{"formula": "reduced-density amorphous InGaZnO4 (ρ = 4.75 g cm⁻³)", "case": "O atom (neighbours Ga at 1.81 Å (which has 4 O), Ga at 1.89 Å (4 O), Zn at 2.04 Å (4 O)), defect-free, melt-quenched sample 4, broadened by 1 eV, energy scale aligned to the experimental peak of ZnO", "xc": "LAK with a full core hole on r2SCAN geometries", "remark": "such values missed their lab check; a learned potential made the glass", "oxygen K-edge XAS onset (0.25 Mb cross-section threshold) [eV]": 532.05, "spectral centroid Ec of the oxygen K-edge absorption in the range 528 to 548 eV [eV]": 538.49, "O K-edge absorption peak energy (single peak) [eV]": 534.2}